Calculated properties

Task: estimate the r2SCAN result for ScZnGa (P6̄m2).
Answer: heat of formation -0.61 eV per atom

Q: What does PBE give for NiZrF₆ (Fm3̄m)?
A: The largest site-resolved magnetic moment is 1.69 μB, the saturation magnetization is 0.00 T and the energetic preference for ferromagnetism over the lowest-lying alternative ordering is -7 meV per magnetic atom.

Q: What does r2SCAN give for WRh₆Pt₂Zn (P2/m)?
A: The heat of formation is -0.21 eV per atom.

Q: What does r2SCAN give for kesterite Ag₂FeSnS₄?
A: The largest site-resolved magnetic moment is 3.27 μB, the saturation magnetization is 0.00 T and the energetic preference for ferromagnetism over the lowest-lying alternative ordering is -5.3 meV per magnetic atom.